| formula | space group | method | remark | result |
|---|---|---|---|---|
| InGaTe2 | P3m1 | PET-OMat-S+D3(BJ) (machine-learned potential) | - | wavenumber of the lowest-lying optical phonon at the Brillouin zone centre (negative if imaginary) 19.85 cm^-1 |
| TiWCu2Ge4 | #99 | PBEsol | - | mean atomic volume 14 Å³ per atom |
| In2Ga3AsSb4 | #160 | TPSS | doubtful: it includes the strain energy of another functional's geometry | ΔEf -0.1 eV per atom |
| La2TiNbGe2 | P-4m2 | MACE-MPA-0 (machine-learned potential) | - | mean atomic volume 23 Å³ per atom |